Compound & Case & Theory & Remark & Etch product desorption energy [eV] \\
\hline
HfF4 (100) surface & reaction Hf(SCH3)2* + 2 F* → Hf vacancy + HfF2(SCH3)2(g) at a top Hf atom (originally bonded to 6 F), 1.52 nm² cell & RPBE//r2SCAN+rVV10 & not checked against measurements; a state may be metastable & 0.79 \\
HfF4 (100) surface & reaction Hf(PMe3)2* + 4 F* → Hf vacancy + HfF4(PMe3)2(g) at a top Hf atom (originally bonded to 6 F), 1.52 nm² cell & RPBE//r2SCAN+rVV10 & not checked against measurements; a state may be metastable & -0.72 \\
fluorinated α-Al2O3 (0001) surface with an F coverage of 10.2 nm⁻² & reaction Al(hfac)* + 2 F* → Al vacancy + AlF2(hfac)(g) at a top Al atom (originally bonded to 3 F and 3 O), in a rebuilt form of the surface, 1.37 nm² cell & RPBE//r2SCAN+rVV10 & not checked against measurements; the starting site has a lower form; the surface has many rebuilt forms, and lower ones may exist & 2.09 \\
bare m-HfO2(-111) surface & reaction Hf(tfac)4* + 4 H* (on O) → Hf vacancy holding 4 H + Hf(tfac)4(g) (tfac = trifluoroacetylacetonate) at a top Hf atom (originally bonded to 6 O), 1.31 nm² cell & ωB97M-V//r2SCAN+rVV10 & not checked against measurements; a state may be metastable; crowded by its periodic images & 4.96 \\
amorphous-state AlOF & reaction Al(TMEDA)* + 3 F* → Al vacancy + AlF3(TMEDA)(g) (TMEDA = tetramethylethylenediamine) at a top Al atom (originally bonded to 4 F and 2 O), in a rebuilt form of the surface, 1.39 nm² cell & RPBE//r2SCAN+rVV10 & not checked against measurements; a state may be metastable; one site of one small amorphous model & 1.15 \\
adatom-bearing Ir(111) & reaction Ir(HCOO)* → Ir(HCOO)(g) at the added Ir atom (originally bonded to 3 Ir), 1.59 nm² cell & RPBE//r2SCAN+rVV10 & not checked against measurements; another spin state is close in energy & 4.89 \\
fluorinated m-ZrO2(-111) with 18.0 F/nm² & reaction Zr(OCH3)* + 3 F* → Zr vacancy + ZrF3(OCH3)(g) at a top Zr atom (originally bonded to already come out onto the surface, 6.4 Å from its site, and has 6 F), in a rebuilt form of the surface, 1.33 nm² cell & HSE06-D3(BJ)//r2SCAN+rVV10 & not checked against measurements; includes a rearrangement of the surface; the surface has many rebuilt forms, and lower ones may exist; the surface is metastable, as it has a lower form & 2.49 \\
α-AlF3(01-12) with one added AlF3 unit & reaction Al(CH3)3* → Al(CH3)3(g) at the added Al atom (originally bonded to 5 F), 1.92 nm² cell & RPBE//r2SCAN+rVV10 & not checked against measurements; a state may be metastable & 0.87 \\
β-ZrF4(100) with one ZrF4 adunit & reaction Zr(NMe2)* + 3 F* → ZrF3(NMe2)(g) at the added Zr atom (originally bonded to 6 F), 1.54 nm² cell & r2SCAN+rVV10 & not checked against measurements & 2.42 \\
LaF3 (0001) surface & reaction La(OCH3)* + 2 F* → La vacancy + LaF2(OCH3)(g) at a top La atom (originally bonded to 9 F), 1.33 nm² cell & HSE06-D3(BJ)//r2SCAN+rVV10 & not checked against measurements & 5.98 \\
fluorinated hexagonal wurtzite (P6_3mc) ZnO(10-10) with 11.9 F/nm² & reaction Zn(PEt3)2* + 2 F* → Zn vacancy + ZnF2(PEt3)2(g) at a top Zn atom (originally bonded to 4 F and 1 O), 1.34 nm² cell & HSE06-D3(BJ)//r2SCAN+rVV10 & not checked against measurements; a state may be metastable; crowded by its periodic images; the surface is metastable, as it has a lower form & 3.60 \\
clean bixbyite In2O3(111) & reaction InCl3(PMe3)* + 3 H* (on O) → In vacancy holding 3 H + InCl3(PMe3)(g) at a top In atom (originally bonded to 5 O), 1.78 nm² cell & rev-vdW-DF2//r2SCAN+rVV10 & not checked against measurements; a state may be metastable; the last uptake includes an O atom's return to its site & 2.16 \\
clean SnO2(110) (rutile) & reaction Sn(HCOO)4* + 4 H* (on O) → Sn vacancy holding 4 H + Sn(HCOO)4(g) at a top Sn atom (originally bonded to 5 O), 1.29 nm² cell & ωB97M-V//r2SCAN+rVV10 & not checked against measurements; a state may be metastable; sensitive to the slab's thickness; the last uptake includes an O atom's return to its site & 3.52 \\
ZnF2 (110) surface & reaction ZnH* + F* → Zn vacancy + ZnHF(g) at a top Zn atom (originally bonded to 5 F), 1.65 nm² cell & rev-vdW-DF2//r2SCAN+rVV10 & not checked against measurements; a state may be metastable & 2.15 \\
ScF3(100) (5-fold-coordinated site) & reaction ScBr3* → Sc vacancy + ScBr3(g) at a top Sc atom (originally bonded to 5 F), 1.62 nm² cell & RPBE//r2SCAN+rVV10 & not checked against measurements; a state may be metastable; the vacancy's form may be peculiar to r2SCAN+rVV10 & 3.02 \\
AgCl(100) & reaction Ag(PMe3)2* + Cl* → Ag vacancy + AgCl(PMe3)2(g) at a top Ag atom (originally bonded to 4 Cl), 1.81 nm² cell & ωB97M-V//r2SCAN+rVV10 & not checked against measurements; a state is an ion pair, not a neutral adsorbed molecule; a state may be metastable; the whole slab distorted, so it may not be the real surface & 2.69 \\
a-HfO2 with 6.7 F/nm² & reaction Hf(C2H5)2* + 2 F* → Hf vacancy + HfF2(C2H5)2(g) at a top Hf atom (originally bonded to 5 F and 1 O), 1.19 nm² cell & RPBE//r2SCAN+rVV10 & not checked against measurements; a state may be metastable; one patch of a glass that a learned potential made; the surface is metastable, as it has a lower form & 0.83 \\
(100) surface of δ-ZnCl2 & reaction Zn(OCH3)* + Cl* → Zn vacancy + ZnCl(OCH3)(g) at a top Zn atom (originally bonded to 4 Cl), 1.82 nm² cell & RPBE//r2SCAN+rVV10 & not checked against measurements & 1.43 \\
(10-14) surface of CoCl2 with one extra CoCl2 unit & reaction Co* + 2 Cl* → CoCl2(g) at the added Co atom (originally bonded to 4 Cl), 1.49 nm² cell & r2SCAN+rVV10 & not checked against measurements & 1.41 \\
YF3 (010) surface & reaction Y(PMe3)* + 3 F* → Y vacancy + YF3(PMe3)(g) at a top Y atom (originally bonded to 8 F), 1.66 nm² cell & ωB97M-V//r2SCAN+rVV10 & not checked against measurements & 6.52 \\
β-Ga2O3 (010), clean surface & reaction Ga(acnac)3* + 3 H* (on O) → Ga vacancy holding 3 H + Ga(acnac)3(g) (acnac = 4-iminopent-2-en-2-olate) at a top Ga atom (originally bonded to 3 O), 1.37 nm² cell & ωB97M-V//r2SCAN+rVV10 & not checked against measurements; a state may be metastable; crowded by its periodic images; the surface is metastable, as it has a lower form & 3.73 \\
NiCl2 (10-14) surface & reaction Ni(NMe3)2* + 2 Cl* → Ni vacancy + NiCl2(NMe3)2(g) at a top Ni atom (originally bonded to 5 Cl), 1.44 nm² cell & rev-vdW-DF2//r2SCAN+rVV10 & not checked against measurements & 1.54 \\
LaCl3 (10-10) surface & reaction La(acac)3* → La vacancy + La(acac)3(g) at a top La atom (originally bonded to 8 Cl), 1.96 nm² cell & HSE06-D3(BJ)//r2SCAN+rVV10 & not checked against measurements & 4.48 \\
CuCl (110) surface & reaction Cu* + Cl* → Cu vacancy + CuCl(g) at a top Cu atom (originally bonded to 3 Cl), 1.60 nm² cell & HSE06-D3(BJ)//r2SCAN+rVV10 & not checked against measurements; the whole slab distorted, so it may not be the real surface & 3.31 \\